Calculated properties

Q: What does r2SCAN give for TbHP₄O₁₂ [P2₁/c, no. 14] (remark: 4f levels left out)?
A: The pressure derivative of the band gap is 79.6 meV/GPa, the calculated ∂E_g/∂(ln V) is -2.84 eV, the calculated direct band gap deformation potential ∂E_g,dir/∂ln V is -3.36 eV and the inverse volume compressibility is 35.6 GPa.